{"compound": "O3 Sc2", "space_group": "R-3c", "system": "under 6 GPa", "method": "PBEsol", "remark": "doubtful", "direction-averaged hole mass mh (harmonic mean) [mₑ]": 1.309}